Calculated properties

RPBE ΔSCF on r2SCAN+rVV10 geometries gives a surface W atom (bonded to H, 2 O and 10 W; 1.1 Å below the adsorbate-free surface's top heavy atom) beside the adsorbed product of the step NH3 → NH2* + H* (NH3 dissociates at a bond to H) on W(110) with half a monolayer of O adsorbed at three-fold hollows in a (2×1) pattern (coverage 0.88 per nm²) (remark: its lab check passed, but had no case like this; the product may have lower forms) a core-level W 4f7/2 binding energy (from the Fermi level, calibrated to one measured line) of 31.77 eV and a core-level W 4f7/2 binding-energy shift (relative to the substrate's own line) of 0.38 eV.

r2SCAN predicts that interstitial Bi in amorphous Ti47N33O20 (relaxed from the largest voids, mean over sites) (remark: not checked against measurements; a learned potential made the glass) has a solution energy (against bulk Bi) of 1.95 eV.

r2SCAN+rVV10 predicts that the band of the antisymmetric Ru-C stretch of CH bonded to two C and Ru (one mode per cell) at the reacting site after the step O-H* + RuCp2 → O-Ru(C5H5)* + CpH on hydroxylated m-HfO2(-111) with 2.3 terminal and 2.3 bridging OH groups per nm² (1.3 nm² cell) (remark: not checked against measurements; the product may have lower forms; less sure, as it couples to atoms that were held) has an infrared intensity (per cell, field normal to the surface) of 1.3 km/mol.

r2SCAN+rVV10 gives atomic nitrogen adsorbed on the Ge(100)-(2×1) surface with one SH and one H per dimer, all SH groups on the same side of the dimer row (coverage 0.78 per nm², reacted: NH2 (with H2 from the surface, on Ge)) (remark: not checked against measurements; other products may be lower) a reactive adsorption energy from the gas (negative if exothermic) of -4.50 eV.

ωB97M-V/SMD//B3LYP-D4 gives the aqueous Si(OH)2F-OSiH3 + HF reaction (Si–O cleavage, SiO2 cluster model) (4 further explicit waters, etchant at 1 mol/L, associative path) (remark: this method missed its lab check) a Gibbs energy of the reactant complex relative to the separated reactants (25 °C) of 26.6 kJ/mol, a Gibbs energy of the first transition state relative to the separated reactants (Si-F forms, 25 °C) of 37.6 kJ/mol, a Gibbs energy of the first intermediate relative to the separated reactants (adduct, 25 °C) of 15.7 kJ/mol, a Gibbs energy of the second transition state relative to the separated reactants (H transfer, 25 °C) of 38.6 kJ/mol, a Gibbs energy of the second intermediate relative to the separated reactants (adduct, 25 °C) of 34.9 kJ/mol and a Gibbs energy of the product complex relative to the separated reactants (25 °C) of 15.5 kJ/mol.

PBEsol ΔSCF on r2SCAN+rVV10 geometries gives a surface O atom (bonded to Al, and to W of the adsorbate; 0.5 Å above the adsorbate-free surface's top heavy atom) beside the adsorbed product of the step WF5* → WF4* + F* (earlier: WF6 dissociates at its bond to F) on bare α-Al2O3(0001) (coverage 0.73 per nm²) (remark: its lab check passed, but had no case like this; the product may have lower forms; less sure, as electrons probably drifted into a level that the hole pulls down) a core-level O 1s binding energy (from the vacuum level of the adsorbate-free surface, calibrated to one measured line) of 537.47 eV and a core-level O 1s binding-energy shift (relative to the substrate's own line) of 2.00 eV.

optB88-vdW//rev-vdW-DF2 predicts that dissociation of adsorbed Si3H8 into adsorbed SiH3SiH2 and SiH3 on the Si-terminated (112) surface of tetragonal MoSi2 carrying 5.6 I atoms per nm² (1.24 nm² cell) (remark: the same calculation in rev-vdW-DF2 missed its lab check on clean surfaces' barriers; the barrier may be far too high, as the path may not begin at the reactant's lowest pose; the surface itself rearranges; the layer rearranges into a higher form than its reference, and a lower one may exist; the search may have missed a lower arrangement of the layer; only an estimate, as no saddle converged) has an energy of the transition state relative to the gas-phase reactant of 2.04 eV and an energy of the transition state less that on the clean surface, both relative to the gas of 2.05 eV.

ωB97M-V/SMD//B3LYP-D4 with no outer waters gives [Ru(C2H4NO2)(OH)3(H2O)](aq) (octahedral, triplet, ligand bound by 1 amine N and 1 carboxyl O; ligand, in any protonation state: glycinate) a HOMO energy of -9.787 eV, a LUMO energy (may be a diffuse state) of -1.080 eV, a continuum solvation energy of -175.9 kJ/mol and a dipole moment of 11.51 D.

r2SCAN molecular dynamics predicts that one impact of a neutral 25 eV Cl atom on clean Cu(111) (incident along the normal, aimed at a point 0.1 Å from the highest Cu atom, on a line that passes 0.10 Å from Cu at the top and 1.36 Å from Cu 2.1 Å below the top, slab at 0 K, depths below the host's highest atom, negative above it) (remark: one trajectory, not a mean) has a kinetic energy of the projectile (at 46.8 fs) of 3.12 eV, a kinetic energy of the projectile (at 64.2 fs) of 2.41 eV, a kinetic energy of the projectile (at 82.7 fs) of 1.85 eV, a kinetic energy of the projectile (at 103.6 fs) of 1.46 eV and a kinetic energy of the projectile (at 126.9 fs) of 1.21 eV.

LAK on r2SCAN geometries predicts that an O atom (bonded to 2 In and 2 Zn; 2.93 Å from the defect) at interstitial H (charge +1; as a hydroxyl; nearest metals Zn at 2.4 Å, Zn at 2.5 Å, Zn at 2.5 Å, In at 2.8 Å and Zn at 2.9 Å) in amorphous indium-zinc oxide (2:1 In:Zn) (remark: such values missed their lab check; a learned potential made the glass; the sign means little, as η is near 1) has a quadrupole coupling C_Q of ¹⁷O of 2.02 MHz.

r2SCAN gives an O atom (bonded to 3 In and 1 Ga; 2.95 Å from the defect) at an O vacancy with one H 2.8 Å away (charge -1; as H on metal; the missing O was bonded to 2 In and 2 Ga; the metals nearest to the vacant site are In at 1.8 Å, Ga at 1.9 Å, In at 2.2 Å, Ga at 2.5 Å and Ga at 3.6 Å) in amorphous indium-gallium oxide (2:1 In:Ga) (remark: such values missed their lab check; a learned potential made the glass; metals trap two of the electrons, and in HSE06 such forms are almost never as stable as charge +1; includes a lasting rearrangement of the glass) a quadrupole coupling C_Q of ¹⁷O of 1.58 MHz and a field-gradient asymmetry η of 0.63.

harmonic transition-state theory on RPBE//rev-vdW-DF2 predicts that the reaction AlCpCl* → Al(Cp)* + Cl* on Al-terminated D023-ZrAl3(110) has a log10 of the forward rate constant in s⁻¹ (200 °C) of 12.1, a log10 of the forward rate constant in s⁻¹ (300 °C) of 12.2, a log10 of the forward rate constant in s⁻¹ (400 °C) of 12.3 and a log10 of the backward rate constant in s⁻¹ (300 °C, per site at unit coverages) of 10.1.